DFT results

crystal, symmetry, case, functional, traction at a rigid opening displacement of 0.25 Å [GPa], traction at a rigid opening displacement of 0.45 Å [GPa], traction at a rigid opening displacement of 0.65 Å [GPa], traction at a rigid opening displacement of 0.9 Å [GPa], traction at a rigid opening displacement of 1.4 Å [GPa], traction at a rigid opening displacement of 2.2 Å [GPa]
cubic silicon, Fd3̄m, "decohesion at a (100) layer of phosphorus atoms substituting for silicon, phosphorus sheet concentration 1.69/nm², equivalent to 1 in every 4 primitive planar cells, neutral supercell, split at an interlayer distance of 1.36 Å", DFT (r2SCAN), 18.9, 28.7, 31.9, 27.6, 15.6, 5.70